With DFT-HSE06, we obtain for the point defect C_{i} in monoclinic gallia (net magnetization 0 μB (q = +4), 1 μB (q = +3)) (remark: one charge is never the lowest (negative U); from an extrapolated curve; such barriers missed their lab check, and real ones can be far lower) a classical capture barrier from the configuration-coordinate curves (electron capture at charge +4) of 0.05 eV and a Marcus capture barrier (electron capture at charge +4) of 0.05 eV.
With DFT-r2SCAN, we obtain for the C_{Si}-Sn_{Si} complex in α-quartz silicon(IV) oxide (P3221) (charge 0, C1 symmetry, local vibrational mode: the highest of 5, in a phonon gap) (remark: its lab check passed, but had no case like this; the structure may be metastable in r2SCAN) an isotope shift of the harmonic wavenumber (¹³C in place of ¹²C at the defect's C) of -7.4 cm-1 and an isotope shift of the harmonic wavenumber (¹⁸O in place of ¹⁶O at a nearby O) of -3.7 cm-1.
With PBE0-D3(BJ)//ωB97X-D3(BJ), we obtain for an intermediate of the gas-phase reaction HfCpCl3 + HOSiH2OSiH2OH → Hf(OSiH2OSiH2OH)Cl3 + CpH (singlet, whose only reacting bonds are the old Hf-C and the old H-O and the new Hf-O and the new H-C; path: direct proton transfer from the second OH; second reactant: a molecular model of a pair of neighbouring silanols; surface modeled: silica) (remark: not checked against measurements) an enthalpy at 298 K relative to the separated reactants of -67.5 kJ/mol.
With DFT (LDA), we obtain for polar orthorhombic (Pca21) ZrO2 with Si on 6.25% of the cation sites ((001) film at -3% biaxial strain, one quasi-random Zr30Si2O64 cell) (remark: not checked against measurements) a lattice constant a of 5.080 Å, a lattice constant b of 4.854 Å and a lattice constant c of 5.121 Å.
With r²SCAN+rVV10//rev-vdW-DF2, we obtain for PdAl (P213) (remark: counts from a falsely ferromagnetic state of an element) a harmonic enthalpy of formation at 298 K of -0.919 eV/atom.
Calculations on the dissociation of adsorbed Ni(CO)4 into adsorbed Ni(CO)3 and CO on mixed Al/Ni-terminated NiAl(110) precovered with 12.8 aluminum atoms per nm² (surface cell area 0.94 nm²) with harmonic transition-state theory on optB88-vdW//rev-vdW-DF2 (remark: the same calculation in rev-vdW-DF2 missed its lab check on clean surfaces' barriers; the saddle has no imaginary mode on a rigid slab; the surface itself rearranges; may be too fast, as any rise to the separated fragments isn't counted) yield a log10 of the reaction probability per collision from the gas (300 °C) of -2.9.
With ωB97M-V/SMD//B3LYP-D4, we obtain for the aqueous cleavage of the Ge-Ge bond of Ge(GeH3)(OH)2-GeH3 (a cluster model of germanium) by HF with H3O⁺ (3 further explicit waters, etchant at 1 mol/L, its parts already together, associative path) (remark: this method missed its lab check; ωB97M-V's barriers for Ge and SiGe are far above those from measured etch rates) a gas-phase electronic part of the Gibbs energy barrier at 25 °C of 226.6 kJ/mol, a continuum solvation part of the Gibbs energy barrier at 25 °C of -87.6 kJ/mol, a zero-point part of the Gibbs energy barrier at 25 °C of 0.3 kJ/mol, a thermal enthalpy part of the Gibbs energy barrier at 25 °C of -6.7 kJ/mol and an entropic (-TΔS) part of the Gibbs energy barrier at 25 °C of 12.3 kJ/mol.
Calculations on the CH3O overlayer on NiSi(010) (mixed Ni/Si termination, b < a < c) (surface cell area 1.16 nm²) with rev-vdW-DF2 (remark: the surface itself rearranges; may be far too high, as forms that rebuild the surface were set aside) yield a work function (10.4 per nm²) of 2.67 eV and a mean Bader charge per adsorbate (10.4 per nm²) of -0.82 e.
Calculations on dissociation of adsorbed CH3NCCH2 into CH2CNCH2* and H* on Al-terminated RuAl(100) with rev-vdW-DF2 (remark: this method missed its lab check; the barrier may be too low, as DFT didn't follow the whole path) yield an activation barrier from the adsorbed reactant of 1.06 eV and an energy of the transition state relative to the gas-phase reactant of -1.43 eV.
Calculations on AlHCl* → AlCl* + H* on Al/Ir-terminated IrAl(110) with harmonic transition-state theory on r²SCAN+rVV10//rev-vdW-DF2 (remark: the same calculation in rev-vdW-DF2 missed its lab check on barriers) yield a log10 of the backward rate constant in s⁻¹ (300 °C, per site at unit coverages) of 11.1.
With LAK on r²SCAN geometries, we obtain for an O atom (neighbours Ga at 1.85 Å (which has 4 O), Zn at 1.96 Å (3 O), Zn at 2.09 Å (5 O), Zn at 2.13 Å (4 O); 3.35 Å from the defect) at an O vacancy (charge +1; the missing O was bonded to 4 Zn; nearest metals Zn at 1.8 Å, Zn at 1.9 Å, Zn at 2.0 Å, Zn at 2.4 Å and Zn at 3.1 Å) in amorphous Ga-Zn oxide (Ga:Zn = 1:5) (remark: a learned potential made the glass; this form is never the stable one in HSE06) a net s spin on the atom (in its PAW sphere) of 0.005 electrons and a net p spin on the atom (in its PAW sphere) of 0.046 electrons.
Calculations on the V_{Si}-H_{i} complex in diamond cubic elemental silicon (Fd-3m) (most favourable atomic arrangement for each defect charge) with DFT-HSE06 yield a lowest principal value of the elastic dipole (positive if it expands the crystal) (charge +1, Fermi level at the valence band top) of -7.0 eV, a middle principal value of the elastic dipole (positive if it expands the crystal) (charge +1, Fermi level at the valence band top) of -7.0 eV and a highest principal value of the elastic dipole (positive if it expands the crystal) (charge +1, Fermi level at the valence band top) of 7.7 eV.